First-principles data

Formula  Space group  measured  Theory  Remark  Result
SnBi3Sr2Ba2O12  R-3  -  r2SCAN+rVV10  -  density ρ 7.48 g/cm3; E_coh 4.84 eV atom⁻¹; DOS(EF) 0.161 per eV per atom
Al3GaSe6  P6  -  r2SCAN meta-GGA  -  bulk modulus K 10 GPa
wurtzite BN  -  -  G0W0 from r2SCAN  -  minimum vertical band gap from one-shot GW with spin-orbit coupling 10.82 eV; calculated energy difference between the lowest direct and fundamental quasiparticle gaps (G₀W₀ including spin–orbit coupling) 3.44 eV
BeCu  P213  -  r2SCAN meta-GGA  -  density ρ 6.16 g/cm3; E_hull (compound itself excluded from the hull) 82 meV atom⁻¹; E_coh 3.88 eV atom⁻¹; DOS(EF) 0.30 per eV per atom
Hf12MgLi3N16  Im-3m  -  r2SCAN meta-GGA  -  atomic volume 11.1 Å³/atom
SrTeO3  C2/m  -  HSE06 hybrid DFT  -  E_form -1.95 eV atom⁻¹
Al3O3N  R-3m  Al3O3N (spinel, Fd-3m): Young's modulus 330 GPa (298 K)  r2SCAN meta-GGA  -  elastic shear modulus 150 GPa; modulus of elasticity in tension 370 GPa
BiAl2As  I-42d  -  r2SCAN meta-GGA  -  net magnetization 0.00 μ_B/atom
In4SrBaI8  I-4  -  r2SCAN+rVV10  -  net magnetization 0.00 μ_B/atom
Al2InSb3 (116)  P-4m2  -  r2SCAN+rVV10  -  surface energy 0.67 J m-2
WO3 (100)  P212121  -  r2SCAN meta-GGA  may be polar  surface energy 2.27 J m-2
TaTiGdCaO7  Imma  -  r2SCAN with the gap of HSE06, with independent particles  -  k (film, λ = 193 nm) 0.99; 193 nm refractive index (RI) of the film 2.32